Simulation summary

[r²SCAN] AlCr (space group #129), neutral Al vacancy defect (VAl), 32-atom cell, Al-rich: defect formation energy = 2.60 eV
[GGA-PBEsol] HfTa3Si2 (space group Fmm2), neutral Hf vacancy, 36-atom cell, from the pure elements: defect formation energy = 3.65 eV
[MACE-MPA-0 (machine-learned potential)] Al4NiPt2Ru (space group #139), neutral antisite Ni on the Ru sublattice (NiRu), 32-atom cell, from the pure elements: defect formation energy = 0.74 eV
[HSE] Sn5La8Te (space group #82), neutral La vacancy defect (VLa) (site 1 of 2), 28-atom cell, from the pure elements (remark: doubtful: it includes the strain energy of another functional's geometry): defect formation energy = 2.27 eV
[GGA-PBEsol] BaLiP (space group #187), neutral P vacancy defect (VP), 54-atom cell, from the pure elements: defect formation energy = 3.37 eV
[r²SCAN] Bi3Pd4 (space group #139), neutral interstitial C (C(i)), 35-atom cell, Pd-rich (remark: doubtful): defect formation energy = 3.98 eV
[r2SCAN+SOC] Bi2Pd4Hf3Sb2 (space group #42), neutral Pd vacancy defect (VPd), 33-atom cell, from the pure elements (remark: doubtful: it includes the strain energy of another functional's geometry): defect formation energy = 1.87 eV
[r²SCAN] In2NiY6 (space group #189), neutral Y interstitial (Y(i)), 27-atom cell, from the pure elements: defect formation energy = 1.95 eV
[MACE-MPA-0 (machine-learned potential)] Zn5Se4Te (space group Imm2), neutral Zn interstitial, 30-atom cell, from the pure elements: defect formation energy = 1.99 eV
[r2SCAN+rVV10] AlCrLa3S7 (space group #173), neutral La interstitial (La(i)), 24-atom cell, from the pure elements (remark: doubtful: the cells may differ in a second way, such as a distortion that only some of them made, so their differences needn't come from the stated change): defect formation energy = 1.76 eV
[AM05] Ge4SSeTe2 (space group #160), neutral Te vacancy defect (VTe) (site 1 of 2), 32-atom cell, from the pure elements (remark: doubtful: it includes the strain energy of another functional's geometry): defect formation energy = 2.48 eV
[HSE] Y4P3Se (space group #139), neutral P interstitial (P(i)), 32-atom cell, from the pure elements (remark: doubtful: it includes the strain energy of another functional's geometry): defect formation energy = 3.40 eV